DFT results

- Ni7Na2O14 in #2: r2SCANh formation energy per atom -1.14 eV atom⁻¹